4H-SiC (space group P63mc), Os on Si's site, 4H polytype, charge +2, spin 1, on the quasi-cubic site of Si, about C3v symmetry, nucleus: C with 1 Os at 1.94 Å and 3 Si at 1.94 Å, 1.94 Å from the atom with the most spin
functional: DD-PBE0 on HSE06 geometries
isotropic ¹³C hyperfine coupling a: -9.48 MHz
axial ¹³C hyperfine coupling b (A∥ = a + 2b): -2.36 MHz
net spin on the atom (in its Voronoi cell): 0.092 electrons

cubic diamond (carbon), Ge-vacancy complex, charge +1, spin 1/2, about C2h symmetry, nucleus: C with 4 C at 1.54 to 1.56 Å, 2.46 Å from the atom with the most spin, mean of 2 alike
functional: DD-PBE0 on HSE06 geometries
isotropic ¹³C hyperfine coupling a: 9.20 MHz
axial ¹³C hyperfine coupling b (A∥ = a + 2b): 2.34 MHz
net spin on the atom (in its Voronoi cell): 0.016 electrons